{"formula": "SrCaPbSnO6", "sg": "Cm", "xc": "SevenNet-0+D3(BJ) (machine-learned potential)", "remark": "doubtful: the cell and its end members may not have kept one structure", "energy relative to the composition-weighted average of Sr2PbSnO6 and Ca2PbSnO6 in their C2/m forms [meV/atom]": 4.289}